Simulation summary

Task: estimate the LDA result for CaTiN$_{2}$ (No. 141).
Answer: electronic density of states near the Fermi level (within about 0.2 eV) 0.054 states/eV per atom